DFT results

Calculations on intermetallic CaAg<sub>2</sub> [Imma, #74] (+2% (001) biaxial strain) with r2SCAN meta-GGA yield a first-shell Ca bond distance (max.) of 4.034 angstrom and an out-of-plane strain normal to (001) of -2.110 %.

Calculations on intermetallic CaZn [Cmcm, #63] with r2SCAN meta-GGA yield a first-shell Ca bond distance (max.) of 3.294 angstrom.

Calculations on calcium metavanadate [C2/m, #12] (under uniaxial strain of -1% in the [010] direction) with r2SCAN meta-GGA yield a first-shell Ca bond distance (max.) of 2.351 angstrom and a mean ε<sub>trans</sub> of 0.523 %.

With r2SCAN meta-GGA, we obtain for intermetallic Ba<sub>2</sub>CaAu [Pmmn, #59] (-1.6% (100) biaxial strain) a first-shell Ca bond distance (max.) of 2.953 angstrom and an out-of-plane strain normal to (100) of 1.425 %.

With r2SCAN meta-GGA, we obtain for BaCa2Sn [Cmcm] a first-shell Ca bond distance (max.) of 3.275 angstrom.

Calculations on Ca<sub>4</sub>TeSF<sub>4</sub> [Cmmm, #65] (under uniaxial strain of +1.2% in the [010] direction) with r2SCAN meta-GGA yield a first-shell Ca bond distance (max.) of 2.334 angstrom and a mean ε<sub>trans</sub> of -0.244 %.

With HSE06 hybrid DFT, we obtain for CaNaAuGeS4 [C2] (-4.5% biaxial strain in the (010) plane) a first-shell Ca bond distance (max.) of 3.725 angstrom and an out-of-plane strain normal to (010) of 3.903 %.

Calculations on calcium scandate [Pnma, #62] (under uniaxial strain of +4.5% in the [010] direction) with r2SCAN meta-GGA yield a first-shell Ca bond distance (max.) of 2.645 angstrom and a mean ε<sub>trans</sub> of -1.126 %.

With r2SCAN meta-GGA, we obtain for intermetallic Ca<sub>3</sub>Y [Cmmm, #65] (at p = 4 GPa) a first-shell Ca bond distance (max.) of 4.221 angstrom and a ΔV/V<sub>0</sub> of -14.04 %.

With HSE06+D3, we obtain for Sr<sub>2</sub>CaBr<sub>6</sub> (strontium calcium bromide) [C2/m, #12] (under uniaxial strain of +0.75% in the [001] direction) a first-shell Ca bond distance (max.) of 2.942 angstrom and a mean ε<sub>trans</sub> of -0.155 %.